First-principles data

At the r2SCAN on HSE06 geometries level, the C_O-Nb_Hf complex in monoclinic hafnium dioxide (charge -2, spin 1/2, on the O site with 4 Hf at a mean 2.20 Å, about C1 symmetry, nucleus: O with 2 Hf at 2.03 to 2.09 Å and 1 Nb at 2.10 Å, 2.1 Å from the atom with the most spin) (remark: in a test radical the isotropic part was over 25% off the all-electron value) shows an isotropic ¹⁷O hyperfine coupling a of -0.42 MHz and an axial ¹⁷O hyperfine coupling b (A∥ = a + 2b) of -2.56 MHz.